First-principles data

Al2Ca2Se3Te2 (P-3m1, #164) by r2SCAN+D3(BJ) → electron effective mass 0.35 electron masses
C6H4N2O (P21/c, #14), at 1 GPa by r2SCAN+D3(BJ) (remark: doubtful) → electron effective mass 5.69 electron masses